compound; symmetry; case; theory; calculated electronic band gap [eV]
RuCoPtPd; Pmmm, No. 47; -; PBEsol+SOC; 0.00
In5N2P2Sb; R3m, No. 160; at 4 GPa; hybrid DFT (HSE06); 0.00